cubic ordered TlCl0.5Br0.5 in Fd-3m, no. 227 was studied in DFT-PBEsol, where its ρ equals 6.552 g/cm³, its average nearest-neighbor distance equals 3.190 Å and its cell parameter a equals 12.86 Å. tetragonal Ba3RhVO7 in I4mm, no. 107 was studied in DFT-PBEsol, where its ΔH_f equals -2.36 eV atom⁻¹.